Q: What does DFT (PBE) give for Cd5Se2Te3 (space group R3m)?
A: The unit-cell parameter a is 4.566 angstrom, the lattice parameter c is 55.85 angstrom, the ρ is 5.447 g/cm³, the mean NN distance is 2.757 angstrom, the minimum first-shell distance around Se is 2.684 angstrom and the maximum distance from Se to its first-shell neighbors is 2.750 angstrom.

Task: estimate the DFT (PBE) result for B2NP (space group P3m1, no. 156).
Answer: unit-cell parameter a 2.897 angstrom, lattice parameter c 4.871 angstrom, ρ 3.124 g/cm³, mean NN distance 1.700 angstrom, minimum first-shell distance around P 1.852 angstrom and maximum distance from P to its first-shell neighbors 1.979 angstrom

Task: estimate the DFT (PBEsol) result for Pb2ZrGeN4 (space group Cm, no. 8) (at a pressure of 15 GPa).
Answer: unit-cell parameter a 9.276 angstrom, cell length b 5.633 angstrom, lattice parameter c 5.284 angstrom, ρ 9.276 g/cm³, mean NN distance 1.949 angstrom and minimum first-shell distance around Ge 1.800 angstrom

Q: What does r2SCAN meta-GGA give for yttrium tantalate (YTaO4) (space group Cmc21, no. 36) (at a pressure of 10 GPa)?
A: The unit-cell parameter a is 3.827 angstrom, the cell length b is 14.35 angstrom, the lattice parameter c is 5.317 angstrom, the ρ is 7.593 g/cm³ and the mean NN distance is 1.976 angstrom.
In the lab, YTaO4 (phase not stated) at ambient pressure shows a density of 7.5 g/cm³ (Nb-activated phosphor).